Computed values

We ran HSE06 on a (10-10)-oriented surface of Cs2InBiI6 [R-3] (10.2 Å thin film) and found that its surface energy is 0.12 J/m².